Simulation summary

Task: estimate the r2SCAN meta-GGA result for the (10-14) surface of ZrAl8C7 (space group R-3m) (ending in half a plane of Al over C).
Answer: mean in-plane tensile surface stress 0.6 N/m

Task: estimate the r2SCAN meta-GGA result for the (01-12) surface of LaY2Ni9 (space group #166) (top layer 3 Ni, then Y).
Answer: mean in-plane tensile surface stress 1.8 N/m

Task: estimate the r2SCAN meta-GGA result for the (20-1) surface of Ge3Se4 (space group #12) (top layer Se, then Ge).
Answer: mean in-plane tensile surface stress -0.1 N/m

Q: What does r2SCAN meta-GGA give for the (110) surface of PtVO4 (space group I41md) (ending in 2 O over PtV)?
A: The mean in-plane tensile surface stress is 1.7 N/m.

Q: What does r2SCAN meta-GGA give for the (010) surface of Tb2CuGe4O12 (space group P-1) (ending in O over Ge, O and O) (remark: 4f levels left out)?
A: The mean in-plane tensile surface stress is 1.6 N/m.

Task: estimate the r2SCAN meta-GGA result for the (010) surface of YBiO4 (space group #13) (top layer 2 O, then Y).
Answer: mean in-plane tensile surface stress 1.6 N/m

Q: What does r2SCAN+rVV10 give for the (100) surface of Ba4Bi3 (space group I-43d) (ending in half a plane of Bi over 2 Ba)?
A: The mean in-plane tensile surface stress is -0.1 N/m.

Task: estimate the r2SCAN+rVV10 result for the (110) surface of sphalerite-type cadmium telluride (top layer CdTe, then CdTe).
Answer: mean in-plane tensile surface stress 0.3 N/m

Q: What does r2SCAN meta-GGA give for the (110) surface of MnGa4 (space group #229) (top layer a half-occupied layer of Ga, then MnGa2)?
A: The mean in-plane tensile surface stress is -0.3 N/m.

Task: estimate the r2SCAN meta-GGA result for the (100) surface of EuCu2Sn2 (space group #12) (top layer a half-occupied layer of Eu, then Sn).
Answer: mean in-plane tensile surface stress -0.2 N/m

Q: What does r2SCAN meta-GGA give for the (010) surface of EuPdIn2 (space group Cmcm) (ending in Eu over 2 In)?
A: The mean in-plane tensile surface stress is 0.9 N/m.

Q: What does r2SCAN meta-GGA give for the (101) surface of Co4Si (space group #87) (top layer a half-occupied layer of Si, then Co)?
A: The mean in-plane tensile surface stress is 1.7 N/m.